Task: estimate the MACE-MPA-0 (machine-learned potential) result for HfZr4S10 [R-3m, no. 166].
Answer: formation enthalpy -1.34 eV/atom

Task: estimate the PBEsol result for SnGe2Se3 [P4/mmm, no. 123].
Answer: formation enthalpy -0.28 eV/atom

Q: What does rVV10 give for SnZrS4 [P3m1, no. 156] (remark: doubtful: it includes the strain energy of another functional's geometry)?
A: The formation enthalpy is -1.08 eV/atom.

Q: What does LDA give for rhenium ditelluride [Pa-3, no. 205]?
A: The formation enthalpy is 0.18 eV/atom.

Task: estimate the PET-OMat-S (machine-learned potential) result for Cu2GaAl3 [Pmmm, no. 47].
Answer: formation enthalpy -0.02 eV/atom

Q: What does LDA give for Sn2W2Se5Te3 [P3m1, no. 156] (remark: doubtful: it includes the strain energy of another functional's geometry)?
A: The formation enthalpy is -0.11 eV/atom.

Q: What does PBEsol give for TaW2Mo2C5 [P3m1, no. 156] (ordered P3m1 structure with 7% unlike-atom pairs)?
A: The formation enthalpy is -0.24 eV/atom.

Task: estimate the PBE result for RhNiAl2 [C2/m, no. 12] (remark: doubtful: it includes the strain energy of another functional's geometry).
Answer: formation enthalpy -0.56 eV/atom

Q: What does r²SCAN give for Cd3SeTe2 [Imm2]?
A: The formation enthalpy is -0.62 eV/atom.

Q: What does PBE+D3(BJ) give for TaMoS2Se2 [P3m1]?
A: The formation enthalpy is -0.90 eV/atom.

Q: What does PET-MAD-S 1.6 (machine-learned potential) give for Na2InBC2 [P-6m2, no. 187]?
A: The formation enthalpy is 0.85 eV/atom.

Q: What does MACE-MPA-0 (machine-learned potential) give for AlNO4 [P3221, no. 154]?
A: The formation enthalpy is -1.11 eV/atom.

Q: What does PET-OMAD-S (machine-learned potential) give for Sn2CSi5 [Cmm2, no. 35]?
A: The formation enthalpy is 0.31 eV/atom.

Task: estimate the r²SCAN result for Sc4IrCuZn2 [R-3m].
Answer: formation enthalpy -0.59 eV/atom

Task: estimate the PBEsol result for Zn4TeSe3 [R3m].
Answer: formation enthalpy -0.58 eV/atom

Task: estimate the LDA result for Pt3Se2Te4 [C2/m] (C2/m order with 50% unlike pairs) (remark: doubtful: it includes the strain energy of another functional's geometry).
Answer: formation enthalpy -0.39 eV/atom